DFT results

Calculations on Ti3V2N4 (C2/m) with PET-MAD-S 1.6 (machine-learned potential) yield a lowest optical-branch frequency at the BZ center (negative for an imaginary mode) of 189.4 cm⁻¹.